[HSE] t-hafnium oxide, +0.8% uniaxial strain along [110] (remark: doubtful: the result may have an error that comes from the set-up or the analysis): electron effective mass = 0.80 mₑ
[r²SCAN] WIr5 [Amm2, no. 38]: ΔEf = -0.16 eV per atom
[GGA-PBEsol] CaPbTi2O6 [Amm2, no. 38]: ΔEf = -2.82 eV per atom
[rev-vdW-DF2] HfTiVTe6 [P3m1, no. 156], -0.8% biaxial strain in the (0001) plane: magnetic moment = 0.13 Bohr magnetons per atom
[GGA-PBE] V6Fe11B5 [C2/m, no. 12]: lattice parameter a = 10.75 Å, length of lattice vector b = 7.497 Å, lattice constant c = 6.522 Å, β (conventional cell) = 120.4 degrees
[r²SCAN] TiNbMo2O6 [R3, no. 146], at 5 GPa: relative volume change = -2.471 %
[r²SCAN] bismuth oxychloride (BiOCl), nanosheet: average in-plane Young's modulus of the sheet = 93.76 N/m
[SevenNet-0 (machine-learned potential)] ErAlB2O6 [R-3, no. 148]: polycrystalline shear modulus in the Voigt-Reuss-Hill approximation = 79.02 GPa, E_VRH = 203.8 GPa, c11 = 339.8 GPa, c12 = 118.8 GPa, c13 = 94.40 GPa, c33 = 206.9 GPa
[HSE] ordered Y2Se0.5Te2.5 [C2/m, no. 12] (remark: doubtful): theoretical Eg^dir = 0.435 eV
[PET-MAD-S 1.6+D3(BJ) (machine-learned potential)] Si2HCl5 [P21/c, no. 14], at 1.5 GPa: V/N = 22.9 Å3/atom
[HSE] TiCo6Si5 [Cmmm], at 3 GPa: magnetic moment = 0.50 Bohr magnetons per atom
[r²SCAN] tin diselenide (SnSe2) [Fd-3m, no. 227]: ρ = 5.622 g/cc, average nearest-neighbor distance ⟨dNN⟩ = 2.722 Å, lattice parameter a = 10.94 Å, average nearest-neighbor distance at the 3-coordinate Se site = 2.722 Å [lab value: SnSe2 (trigonal, P-3m1): density 6.01 g/cm³]
[HSE] NbCoSi [R-3m, no. 166]: theoretical bandgap = 0.51 eV
[DD-RSH-CAM] C8H8BrNSe2 [P21]: theoretical Eg^dir = 3.329 eV
[r²SCAN] inverse perovskite Sr3GeO [Pnma, no. 62]: theoretical Eg^dir = 0.646 eV
[GGA-PBEsol] Cs4Li3AgTi2Te8 [C2, no. 5], +2% biaxial strain in the (001) plane, other dimensions held: reciprocal of the direction-averaged inverse hole effective mass = 0.751 mₑ, elastic strain energy = 2.970 meV per atom, mean biaxial stress (tension positive) = 0.700 GPa
[HSE06+D3] oxygen (O) [P42/mnm, no. 136], at 6 GPa: V/N = 12.7 Å3/atom
[GGA-PBEsol] Ti3NbNi2 [P4/mmm, no. 123]: ρ = 6.845 g/cc, average nearest-neighbor distance ⟨dNN⟩ = 2.624 Å, lattice parameter a = 3.084 Å, lattice constant c = 9.027 Å, average nearest-neighbor distance at the 13-coordinate Ni site = 2.764 Å
[r²SCAN] In2Ga2PSb3 [P3m1], at 4 GPa: lattice parameter a = 4.253 Å, lattice constant c = 14.20 Å, ρ = 5.711 g/cc, average nearest-neighbor distance ⟨dNN⟩ = 2.595 Å, minimum first-shell distance around Ga = 2.527 Å, longest Ga bond length in the first coordination shell = 2.624 Å
[rev-vdW-DF2] C5N4 [R3c, no. 161] (remark: doubtful): reciprocal of the direction-averaged inverse hole effective mass = 3.071 mₑ
[PET-MAD-S 1.6 (machine-learned potential)] Mg2HfBiO6 [R3], -1.2% biaxial strain in the (0001) plane: V/N = 11.8 Å3/atom
[PET-OMAD-S (machine-learned potential)] Ta6W [R-3]: polycrystalline shear modulus in the Voigt-Reuss-Hill approximation = 28.93 GPa, E_VRH = 82.54 GPa, c11 = 229.5 GPa, c12 = 168.2 GPa, c13 = 166.3 GPa, c33 = 223.5 GPa
[GGA-PBEsol] MnSn2TaO8 [Immm, no. 71]: ΔEf = -2.01 eV per atom
[GGA-PBEsol] In2BiS [P4/mmm, no. 123]: bulk modulus = 56 GPa